First-principles data

r2SCAN predicts that a regular Si-Si bond site in the near-interface region of SiO2 on (001)-oriented Si0.75Ge0.25 pseudomorphically strained to Si (1.5 Å into the Si0.75Ge0.25 from interface 1, at a site bonded to 1 O + 3 Si, Fermi level at the VBM of Si0.75Ge0.25) (remark: one site in one model; not checked against measurements) has a formation energy from the neutral site as built (charge +2) of 2.09 eV and a formation energy from the neutral site as built (charge 0) of 0.00 eV.
HISS gives a regular Si atom (as a self-trapping site) near the interface of SiO2 on the polar faces of 4H-SiC (1.4 Å into the amorphous SiO2 from interface 1, the Si face, (0001), of 4H-SiC against SiO2, at a site bonded to 4 O, Fermi level at the VBM of 4H-SiC) (remark: one site in one model; not checked against measurements) a formation energy from the neutral site as built (charge 0) of 0.00 eV.